At the DFT (PBE) level, a freestanding sheet of chromium tribromide (biaxial in-plane strain ε = +0.5%) shows a magnetization M of 0.75 μB per atom.
According to DFT (PBEsol), silver magnesium gallium selenide (AgMg2GaSe4) (#31) (under biaxial strain of +2.4% in the (010) plane) has a computed bandgap energy of 1.18 eV.
According to DFT (PBEsol), kesterite-type CNTSe (under biaxial strain of +1.5% in the (110) plane) has a mean atomic volume of 21.7 Å³/atom.
According to PET-OMat-S+D3(BJ) (machine-learned potential), rhombohedral LaAlO3 (R-3c) has a lowest zone-centre optic mode frequency (negative when imaginary) of -45.43 cm⁻¹.